DFT results

amorphous SiO2 with 4.1 OH per nm², (tert-butylimido)tris(dimethylamido)tantalum adsorbed on a full inhibitor layer of (dimethylamino)trimethylsilane (bound by SiMe3(NMe2) + H* → SiC3H9* + C2H7N; 2.8 per nm²), 1.45 nm² cell by transition-state theory on HSE06-D3(BJ)//r2SCAN+rVV10 (remark: not checked against measurements; one patch of a glass that a learned potential made; the slab has a lower form; with estimated vibrations) => log10 of the rate constant of molecular desorption in s⁻¹ (150 °C) 12.0
Cu(111) (clean surface), HfCl4 adsorbed on a full inhibitor layer of isopropanol (bound by iPrOH → C3H7O* + ½ H2; 3.4 per nm²), cell footprint 1.48 nm² by transition-state theory on r2SCAN+rVV10 (remark: not checked against measurements; the adsorbed precursor has a lower state, perhaps behind a barrier; with estimated vibrations) => log10 of the rate constant of molecular desorption in s⁻¹ (150 °C) 12.5
amorphous HfO2 with 6.7 OH per nm², tetrakis(dimethylamido)hafnium adsorbed on a full inhibitor layer of benzoic acid (bound by PhCOOH + OH* → C7H5O2* + H2O; 5.0 per nm²), less one molecule per cell,, 1.19 nm² cell by transition-state theory on rev-vdW-DF2//r2SCAN+rVV10 (remark: not checked against measurements; one patch of a glass that a learned potential made; with estimated vibrations) => log10 of the rate constant of molecular desorption in s⁻¹ (150 °C) 12.7
Ru(0001) (clean surface), (2,4-dimethylpentadienyl)(ethylcyclopentadienyl)ruthenium adsorbed on a full inhibitor layer of ethanol (bound by EtOH → C2H5O* + ½ H2; 5.7 per nm²), cell footprint 1.57 nm² by transition-state theory on r2SCAN+rVV10 (remark: not checked against measurements; with estimated vibrations) => log10 of the rate constant of molecular desorption in s⁻¹ (150 °C) 12.9